Computed values

AgBiSCl₂ (space group #63), S_Cl center | r2SCAN with HSE06 band edges | (0/-) level relative to the valence band maximum: 0.42 eV | (0/-) level's depth below the conduction band minimum: 1.54 eV
Cu₃VSe₄ (space group #215), Seᵢ center | r2SCAN with HSE06 band edges | (2+/0) level relative to the valence band maximum: 0.18 eV | (2+/0) level's depth below the conduction band minimum: 1.55 eV | (0/-) level relative to the valence band maximum: 1.14 eV | (0/-) level's depth below the conduction band minimum: 0.60 eV